DFT results

formula & space group & functional & result \\
\hline
Zr$_{3}$Fe$_{3}$NiGe$_{2}$ & P$\bar{6}$2m, No. 189 & DFT (r2SCAN) & formation energy per atom -0.48 eV atom⁻¹ \\
Ca$_{2}$Ru$_{2}$Si$_{2}$B & C2/m, No. 12 & DFT (r2SCAN) & R at λ = 450 nm 45 %; R at λ = 550 nm 40 %; R at λ = 633 nm 45 %; R at λ = 650 nm 45 % \\
Na$_{4}$CdP$_{2}$ & R$\bar{3}$m, No. 166 & r2SCAN+rVV10 & B$_{0}$ 27 GPa \\
Fe$_{3}$Co$_{4}$Rh & P4/mmm, No. 123 & DFT (r2SCAN) & net magnetization 2.14 T; electron spin polarisation at ε$_{F}$ -64 % \\